DFT results

r2SCAN molecular dynamics run on bromine-terminated silicon (100) in the 2×1 reconstruction (one Br at each end of every dimer), one impact of a neutral 25 eV Ne atom, incidence normal to the surface, impact site 0.1 Å from the uppermost Si atom, passing 0.77 Å from Br sitting 2.1 Å above the top and 0.10 Å from Si sitting at the top, target at 0 K, depths relative to the host's topmost atom, positive down (remark: one trajectory, not a mean) finished: instantaneous slab kinetic energy (t = 112.1 fs) = 7.04 eV, instantaneous slab kinetic energy (t = 490.1 fs) = 3.86 eV
r2SCAN molecular dynamics run on clean Mo(110) surface, one impact of a neutral 50 eV Ar atom, θ = 0° from the surface normal, impact parameter b = 0.87 Å (Mo, top layer) and 0.84 Å (Mo, depth 2.1 Å), T_slab = 0 K, depth = 0 at the topmost host atom, negative above (remark: one trajectory, not a mean) finished: instantaneous slab kinetic energy (t = 24.2 fs) = 10.09 eV, instantaneous slab kinetic energy (t = 30.9 fs) = 18.27 eV, instantaneous slab kinetic energy (t = 55.4 fs) = 28.23 eV, instantaneous slab kinetic energy (t = 66.4 fs) = 21.44 eV, instantaneous slab kinetic energy (t = 77 fs) = 22.07 eV, instantaneous slab kinetic energy (t = 98 fs) = 15.69 eV
r2SCAN molecular dynamics run on reconstructed adsorbate-free β-Si3N4(0001), one impact of a neutral 15 eV Ar atom, θin = 0°, aimed 0.1 Å from the topmost atom, here N, along a line 0.10 Å from N in the top level and 1.47 Å from Si 0.6 Å below the top level, surface at 0 K, depth below the host's top atom, negative if above (remark: one trajectory, not a mean) finished: instantaneous slab kinetic energy (t = 111.8 fs) = 4.72 eV, instantaneous slab kinetic energy (t = 125.8 fs) = 4.16 eV, instantaneous slab kinetic energy (t = 139.8 fs) = 4.20 eV, instantaneous slab kinetic energy (t = 153.8 fs) = 3.82 eV, instantaneous slab kinetic energy (t = 195.8 fs) = 3.02 eV
r2SCAN molecular dynamics run on chlorinated monoclinic HfO2(-111) with 2.3 terminal Cl per nm² and 6.9 bridging Cl per nm², one impact of a neutral 25 eV Ar atom, impact along the surface normal, aimed at 0.1 Å from the centre of the broadest gap between the top-lying atoms, b = 0.14 Å relative to O 0.6 Å below the top and b = 1.89 Å relative to Hf 0.1 Å below the top, slab at 0 K, depths from the host's highest atom, sign negative above it (remark: the total energy wasn't well conserved; one trajectory, not a mean) finished: instantaneous slab kinetic energy (t = 1.2 fs) = 0.00 eV, instantaneous slab kinetic energy (t = 7.1 fs) = 0.00 eV, instantaneous slab kinetic energy (t = 13 fs) = 0.00 eV, instantaneous slab kinetic energy (t = 19.1 fs) = 0.04 eV, instantaneous slab kinetic energy (t = 25.4 fs) = 0.29 eV, instantaneous slab kinetic energy (t = 32.1 fs) = 1.17 eV